{"compound": "KTlAl2F8", "space_group": "Cmmm, no. 65", "system": "+2% (001) biaxial strain", "method": "GGA-PBEsol", "electron effective mass [m0]": 0.77}
{"compound": "orthorhombic ZnSiN2", "space_group": "Pna21", "system": "-3% uniaxial strain along [010]", "method": "GGA-PBEsol", "hole effective mass (harmonic mean over directions) [m0]": 1.026, "strain energy per atom [meV per atom]": 8.871, "σ (uniaxial, tension positive) [GPa]": -9.135}
{"compound": "Fe2RuPd2Ni3", "space_group": "Pmm2, no. 25", "system": "biaxially strained by +1.5% in the (010) plane, cell otherwise fixed", "method": "PW91", "average DOS within approximately ±0.2 eV of the Fermi level [states/eV per atom]": 0.930, "near-E_F spin polarization [%]": -23.77, "maximum spin magnetic moment on a single atom [μB]": 3.132}
{"compound": "hafnium(III) nitride", "space_group": "P63/mmc, no. 194", "system": "ε_[0001] = +1.6%, uniaxial", "method": "GGA-PBE", "average DOS within approximately ±0.2 eV of the Fermi level [states/eV per atom]": 0.286, "strain energy per atom [meV per atom]": 4.574, "σ (uniaxial, tension positive) [GPa]": 8.066}
{"compound": "MnS", "space_group": "P63/mmc", "system": "-2.4% uniaxial strain along [11-20], other dimensions held", "method": "GGA-PBE", "maximum spin magnetic moment on a single atom [μB]": 3.738, "observed": "unstrained MnS (α, Fm-3m): ordered moment = 5 μB (for Mn, low temperature, neutron diffraction)"}
{"compound": "Pb2SeTe", "space_group": "R-3m", "method": "GGA-PBE", "lowest Γ-point phonon frequency excluding acoustic modes (imaginary reported as negative) [cm-1]": 21.01}
{"compound": "ScAu2", "space_group": "I4/mmm, no. 139", "system": "using the ScCu2 cell parameters", "method": "LAK", "average DOS within approximately ±0.2 eV of the Fermi level [states/eV per atom]": 0.259, "average Fermi velocity [10⁵ m/s]": 6.870}
{"compound": "AgCoSi2O6", "space_group": "C2/c, no. 15", "method": "PBE+U", "average volume per atom [Å3/atom]": 11.7}
{"compound": "HfPtS4", "space_group": "P2/m", "system": "-0.75% biaxial strain in the (100) plane", "method": "MS2", "electron effective mass [m0]": 0.44}
{"compound": "Sb2FeGaO6", "space_group": "R3, no. 146", "system": "biaxially strained by -3% in the (0001) plane, cell otherwise fixed", "method": "GGA-PBE", "maximum spin magnetic moment on a single atom [μB]": 4.100}
{"compound": "IrPd3", "space_group": "P-6m2, no. 187", "system": "at 6 GPa", "method": "LDA", "density of states at the Fermi energy [states/eV per atom]": 1.720}
{"compound": "SrCaZrPtO6", "space_group": "Pmmm, no. 47", "method": "SCAN", "calculated bandgap energy [eV]": 0.00}
{"compound": "Zn6S2Se3Te", "space_group": "P3m1, no. 156", "method": "MACE-MPA-0 (machine-learned potential)", "remark": "without LO-TO splitting", "ω_max(Γ) [cm-1]": 293}
{"compound": "CuAu-I ordered InGaAs2", "space_group": "P-4m2, no. 115", "system": "+1.6% (001) biaxial strain", "method": "r²SCAN", "strain energy per atom [meV per atom]": 3.878, "direction-averaged in-plane stress σ_ip (positive for tension) [GPa]": 1.486}
{"compound": "IrNi7Si8", "space_group": "Cm, no. 8", "system": "at 4 GPa", "method": "PW91", "average volume per atom [Å3/atom]": 12.4}
{"compound": "SnSi4", "space_group": "Cm", "system": "+1% biaxial strain in the (010) plane, other dimensions held", "method": "GGA-PBE", "strain energy per atom [meV per atom]": 2.628, "direction-averaged in-plane stress σ_ip (positive for tension) [GPa]": 1.781}
{"compound": "YAlGe", "space_group": "Cmcm, no. 63", "method": "SCAN", "remark": "doubtful: it includes the strain energy of another functional's geometry", "formation energy per atom [eV/atom]": -0.74}
{"compound": "Ga4P3N", "space_group": "P-43m, no. 215", "method": "LDA", "remark": "doubtful", "average DOS within approximately ±0.2 eV of the Fermi level [states/eV per atom]": 0.027}
{"compound": "Pt2AgZn", "space_group": "Pmmm, no. 47", "system": "-2% (100) biaxial strain", "method": "GGA-PBEsol", "average DOS within approximately ±0.2 eV of the Fermi level [states/eV per atom]": 0.331, "average Fermi velocity [10⁵ m/s]": 8.129, "strain energy per atom [meV per atom]": 10.66, "direction-averaged in-plane stress σ_ip (positive for tension) [GPa]": -5.741}
{"compound": "Y2ScInN4", "space_group": "I-4m2, no. 119", "method": "PET-MAD-S 1.6+D3(BJ) (machine-learned potential)", "c44 [GPa]": 116.9, "ν_H": 0.232, "longitudinal acoustic velocity (polycrystalline average) [km/s]": 7.362, "transverse elastic wave velocity in the polycrystal [km/s]": 4.351, "elastic Debye temperature θ_D [K]": 606.5}
{"compound": "CaCu2P2", "space_group": "I4/mmm, no. 139", "method": "GGA-PBEsol", "remark": "without LO-TO splitting", "ω_max(Γ) [cm-1]": 377}
{"compound": "indium gallium zinc oxide", "space_group": "R3m, no. 160", "system": "ε_[1-100] = -1.5%, uniaxial", "method": "GGA-PBE", "strain energy per atom [meV per atom]": 1.342, "σ (uniaxial, tension positive) [GPa]": -2.223}
{"compound": "CoNiCu", "space_group": "P3m1, no. 156", "method": "vdW-DF2", "average volume per atom [Å3/atom]": 12.0}
{"compound": "YGa2N3", "space_group": "P3m1", "method": "GGA-PBEsol", "calculated bandgap energy [eV]": 1.42}
{"compound": "Mg4NAsCl2", "space_group": "I-4m2, no. 119", "system": "using the Mg4NPCl2 cell parameters", "method": "GGA-PBEsol", "⟨d_NN⟩ [Å]": 2.330, "average As-site bond length (6 nearest neighbors) [Å]": 2.587}
{"compound": "In2Ga3AlN6", "space_group": "Cm, no. 8", "system": "+1.2% (100) biaxial strain", "method": "MACE-MPA-0+D3(BJ) (machine-learned potential)", "strain energy per atom [meV per atom]": 3.007, "direction-averaged in-plane stress σ_ip (positive for tension) [GPa]": 3.140}
{"compound": "L10 NiFe", "space_group": "P4/mmm", "system": "-3% biaxial strain in the (001) plane", "method": "GGA-PBE", "average DOS within approximately ±0.2 eV of the Fermi level [states/eV per atom]": 0.663, "average Fermi velocity [10⁵ m/s]": 4.384, "near-E_F spin polarization [%]": -19.39, "maximum spin magnetic moment on a single atom [μB]": 2.408, "observed": "unstrained Fe0.5Ni0.5 (alloy, Fm-3m): ordered moment = 2.54 μB (single crystal, for Fe, 300 K, disordered, neutron scattering)"}
{"compound": "Mo3WS8", "space_group": "Imm2, no. 44", "method": "MACE-MPA-0+D3(BJ) (machine-learned potential)", "K_0 [GPa]": 74}
{"compound": "Sn3Ge3N8", "space_group": "R-3m, no. 166", "system": "+2.25% (0001) biaxial strain", "method": "SevenNet-0 (machine-learned potential)", "strain energy per atom [meV per atom]": 12.81, "direction-averaged in-plane stress σ_ip (positive for tension) [GPa]": 7.299}
{"compound": "BiAlO3", "space_group": "I4/mcm, no. 140", "method": "SevenNet-l3i5 (machine-learned potential)", "formation energy per atom [eV/atom]": -2.06}
{"compound": "Mg4ZnS5", "space_group": "C2/m, no. 12", "method": "GGA-PBE", "calculated bandgap energy [eV]": 1.87}
{"compound": "ScZnSi", "space_group": "P-6m2", "system": "on the lattice of ScAuSi", "method": "GGA-PBE", "⟨d_NN⟩ [Å]": 2.636, "average Zn-site bond length (3 nearest neighbors) [Å]": 2.457}